crystal & space group & system & functional & remark & result \\
\hline
rhombohedral W3NbTa2 & #166 & - & HSE06 hybrid DFT & - & formation energy 0.02 eV per atom \\
ZnPbSe2 & - & freestanding sheet & r2SCAN+rVV10 & doubtful & ionization potential 3.33 eV \\
rhombohedral NbSeSH & #160 & 1:1 superlattice & DFT-LDA & - & calculated band gap 1.18 eV \\
trigonal Y3AsTe2 & #164 & - & DFT (PBEsol) & - & formation energy -1.49 eV per atom \\
chalcopyrite CuAlSe2 & I-42d & - & r2SCAN meta-GGA & - & hole mass (harmonic mean over directions) 0.489 m_e \\
orthorhombic Ni2Rh4WTa & #38 & 3:3 superlattice & DFT (PBEsol) & - & calculated band gap 0.00 eV \\
Fe2Co4AlGa & P4/mmm & 1 + 1 superlattice & DFT (PBEsol) & - & formation energy -0.30 eV per atom \\
triclinic PdNiCo2Si4 & #1 & 2:2 superlattice & DFT (PBEsol) & - & volume 11.5 Å³ per atom \\
monoclinic CdZnCu2Ni2Y2 & #6 & 1:1 superlattice & r2SCAN meta-GGA & - & volume 17.6 Å³ per atom \\
tetragonal Co2Fe4SiGe & #115 & 1:1 superlattice & r2SCAN meta-GGA & - & refractive index at 589 nm 3.263; refractive index at 193 nm 2.173 \\
tetragonal AlMgZn2Y4 & #123 & 1:1 superlattice & r2SCAN meta-GGA & - & volume 24.1 Å³ per atom \\
BaSrIn2Sn2H2 & Pc & 2 + 2 superlattice & r2SCAN meta-GGA & - & volume 25.8 Å³ per atom \\